{"formula": "Sr₂HfZrO₆", "sg": "I4/m", "xc": "r2SCAN", "remark": "doubtful: the cell and its end members may not have kept one structure", "energy of mixing from SrHfO3 and SrZrO3 in the I4/mcm structure [meV/atom]": 0.131}